DFT results

| Formula | System | Theory | Remark | Electron affinity (from the bulk band edge, mean of both faces) [eV] |
|---|---|---|---|---|
| freestanding ZrO2 membrane with (110) faces and 6 cation layers, derived from the tetragonal P42/nmc polymorph | reference cell for hkl: 3.6 × 3.6 × 5.2 Å, adsorbate loading per face: 3 H2O per 26 Å² | one-shot HSE06 on r²SCAN+rVV10 orbitals and geometries | not checked against measurements; some molecules are loosely bound and turn easily; sensitive to the arrangement of H; the k-mesh can miss a band edge | 1.11 |